Simulation summary

AgSb₂PSe₂ (I4̄m2, no. 119)
functional: r2SCAN+rVV10
average DOS within approximately ±0.2 eV of the Fermi level: 0.377 states/eV per atom

VRe₂ (Fd3̄m, no. 227)
functional: LDA (VWN)
average DOS within approximately ±0.2 eV of the Fermi level: 1.575 states/eV per atom
spin polarization near the Fermi level: 0.44 %
max. atomic spin moment ms: 0.256 μB

YAu (Cmcm, no. 63)
functional: optB88-vdW
average DOS within approximately ±0.2 eV of the Fermi level: 0.700 states/eV per atom
average electron speed at the Fermi level: 3.819 10⁵ m/s

Nb₃Ir₂ (P4/mmm, no. 123), lattice fixed to that of V₃Ir₂
functional: DFT-PBEsol
remark: doubtful
average DOS within approximately ±0.2 eV of the Fermi level: 0.758 states/eV per atom

Cd₂SnSiAs₄ (I4̄2m, no. 121)
functional: DFT-PBEsol
average DOS within approximately ±0.2 eV of the Fermi level: 0.099 states/eV per atom

Zr2Fe2Cu (C2/c)
functional: BLYP
average DOS within approximately ±0.2 eV of the Fermi level: 1.039 states/eV per atom

half-Heusler LiInGe (F4̄3m, no. 216)
functional: WC+SOC
average DOS within approximately ±0.2 eV of the Fermi level: 0.046 states/eV per atom

Si₂CSn (Ama2, no. 40)
functional: DFT-PBEsol
average DOS within approximately ±0.2 eV of the Fermi level: 0.300 states/eV per atom

MoCo₅ (Cmmm, no. 65)
functional: BEEF-vdW
average DOS within approximately ±0.2 eV of the Fermi level: 1.204 states/eV per atom
spin polarization near the Fermi level: -44.96 %
max. atomic spin moment ms: 1.401 μB

PtIn₄ (Im3̄m, no. 229)
functional: DFT-HSE06
remark: doubtful
average DOS within approximately ±0.2 eV of the Fermi level: 0.481 states/eV per atom

MnAgCuAl (F4̄3m, no. 216)
functional: DFT-HSE06
average DOS within approximately ±0.2 eV of the Fermi level: 0.264 states/eV per atom
spin polarization near the Fermi level: -20.75 %
max. atomic spin moment ms: 4.173 μB

Ir₅GaAl₄ (P4/mmm, no. 123), shear strain of +1.5% between the [110] and [001] directions
functional: DFT-r2SCAN
average DOS within approximately ±0.2 eV of the Fermi level: 0.272 states/eV per atom
strain energy: 1.226 meV per atom
stress in shear: 1.938 GPa

CuPbMg₂O₄ (Pmm2, no. 25), lattice fixed to that of CdPbMg₂O₄
functional: rev-vdW-DF2
average DOS within approximately ±0.2 eV of the Fermi level: 0.204 states/eV per atom
spin polarization near the Fermi level: 28.04 %
max. atomic spin moment ms: 0.395 μB

Mg₂RhAl₃ (R3̄m, no. 166), at 15 GPa
functional: DFT-HSE06
average DOS within approximately ±0.2 eV of the Fermi level: 0.250 states/eV per atom

Pd₂Pt₆In (Imm2, no. 44), under biaxial strain of +2.25% in the (100) plane, other dimensions fixed
functional: DFT-r2SCAN
average DOS within approximately ±0.2 eV of the Fermi level: 1.025 states/eV per atom
strain energy: 21.93 meV per atom
average in-plane stress (σxx + σyy)/2 (tensile > 0): 9.326 GPa

Fe₂Mn (Immm, no. 71)
functional: DFT-PBEsol
remark: not the ground state; doubtful
average DOS within approximately ±0.2 eV of the Fermi level: 1.287 states/eV per atom
average electron speed at the Fermi level: 2.949 10⁵ m/s
spin polarization near the Fermi level: -9.05 %
Hill shear modulus: 148.2 GPa
isotropic Young's modulus in the Voigt–Reuss–Hill (VRH) scheme: 354.5 GPa
max. atomic spin moment ms: 1.381 μB

Sc₄ZrAg (P4/mmm, no. 123)
functional: DFT (LDA)
average DOS within approximately ±0.2 eV of the Fermi level: 1.543 states/eV per atom

inverse Heusler Mn₂CoGe
functional: DFT-r2SCAN
average DOS within approximately ±0.2 eV of the Fermi level: 1.148 states/eV per atom
average electron speed at the Fermi level: 2.493 10⁵ m/s
spin polarization near the Fermi level: -58.73 %
max. atomic spin moment ms: 3.055 μB

RhNiCuAl (Pmmm, no. 47)
functional: DFT-r2SCAN
average DOS within approximately ±0.2 eV of the Fermi level: 0.421 states/eV per atom
average electron speed at the Fermi level: 3.484 10⁵ m/s

Zr₄NiPtGe₂Si₂ (Cm, no. 8)
functional: BEEF-vdW
average DOS within approximately ±0.2 eV of the Fermi level: 0.499 states/eV per atom

YAg₂Ga₂ (I4/mmm, no. 139), lattice fixed to that of YAg₂Al₂
functional: v2-sregTM
average DOS within approximately ±0.2 eV of the Fermi level: 0.481 states/eV per atom

Ba₄SiGe₃ (Cm, no. 8)
functional: DFT-HSE06
average DOS within approximately ±0.2 eV of the Fermi level: 0.211 states/eV per atom

NiPd₃ (Cmmm, no. 65), lattice fixed to that of PtPd₃
functional: DFT-HSE06
average DOS within approximately ±0.2 eV of the Fermi level: 0.446 states/eV per atom
spin polarization near the Fermi level: -50.60 %
Hill shear modulus: 52.28 GPa
isotropic Young's modulus in the Voigt–Reuss–Hill (VRH) scheme: 138.9 GPa
max. atomic spin moment ms: 1.458 μB
Poisson's ratio (Voigt–Reuss–Hill average): 0.328

Fe₄CoNi₂ (Fmm2, no. 42)
functional: DFT-PBEsol
average DOS within approximately ±0.2 eV of the Fermi level: 0.975 states/eV per atom
spin polarization near the Fermi level: -25.96 %
max. atomic spin moment ms: 2.616 μB

Ti₂CuAl₂ (I4mm, no. 107), biaxially strained by -1% in the (001) plane
functional: DFT-PBEsol
average DOS within approximately ±0.2 eV of the Fermi level: 0.680 states/eV per atom
strain energy: 1.428 meV per atom
average in-plane stress (σxx + σyy)/2 (tensile > 0): -1.460 GPa

SrBaTiVO₆ (F4̄3m, no. 216), lattice fixed to that of SrBaZrVO₆
functional: DFT (LDA)
average DOS within approximately ±0.2 eV of the Fermi level: 0.352 states/eV per atom
spin polarization near the Fermi level: 46.47 %
max. atomic spin moment ms: 0.648 μB

α-titanium (P6₃/mmc, no. 194)
functional: DFT-r2SCAN
average DOS within approximately ±0.2 eV of the Fermi level: 0.932 states/eV per atom
average electron speed at the Fermi level: 3.118 10⁵ m/s

CaRuCuSi₂ (I4̄m2, no. 119)
functional: DFT-PBEsol
average DOS within approximately ±0.2 eV of the Fermi level: 0.549 states/eV per atom
Hill shear modulus: 61.65 GPa
isotropic Young's modulus in the Voigt–Reuss–Hill (VRH) scheme: 157.7 GPa
stiffness matrix element C11: 182.8 GPa
stiffness matrix element C12: 74.70 GPa
stiffness matrix element C13: 91.59 GPa

Cu₃AsTe₄ (I4̄2m, no. 121), shear strain of +3% between the [110] and [001] directions
functional: DFT-PBEsol
average DOS within approximately ±0.2 eV of the Fermi level: 0.382 states/eV per atom
strain energy: 2.086 meV per atom
stress in shear: 0.826 GPa

Ta₃Mo₅ (Imm2, no. 44), at 4 GPa
functional: DFT-HSE06
average DOS within approximately ±0.2 eV of the Fermi level: 0.398 states/eV per atom

TaAu₃ (P6̄m2, no. 187)
functional: DFT-HSE06
average DOS within approximately ±0.2 eV of the Fermi level: 0.332 states/eV per atom
average electron speed at the Fermi level: 7.193 10⁵ m/s
Hill shear modulus: 41.26 GPa
isotropic Young's modulus in the Voigt–Reuss–Hill (VRH) scheme: 113.8 GPa
stiffness matrix element C11: 212.9 GPa
stiffness matrix element C12: 134.8 GPa

Co₃Ag₂Cu₂ (I4mm, no. 107)
functional: DFT-PBEsol
average DOS within approximately ±0.2 eV of the Fermi level: 0.914 states/eV per atom
spin polarization near the Fermi level: -65.98 %
max. atomic spin moment ms: 1.663 μB